DFT results

Ga3AsSbP in Cm by MACE-MPA-0+D3(BJ) (machine-learned potential) => Hill-averaged shear modulus GH 35.09 GPa, E_VRH 90.28 GPa, max. Γ phonon freq. (computed cell) 354.6 cm⁻¹, mixing energy relative to Ga₃AsSb₂ and Ga₃AsP₂ in the Cmc21 structure 12.38 meV/atom
cubic CdS in F4̄3m by PET-MAD-S 1.6 (machine-learned potential) => Hill-averaged shear modulus GH 14.44 GPa, E_VRH 40.12 GPa, C11 70.24 GPa, C12 55.68 GPa, C44 22.77 GPa, polycrystalline Poisson's ratio ν (Hill average) 0.390 [experimental value: CdS (P63mc): shear modulus = 15 GPa, Young's modulus = 45 GPa; CdS (hexagonal, P63mc): Poisson's ratio = 0.38 (polycrystal, 293 K)]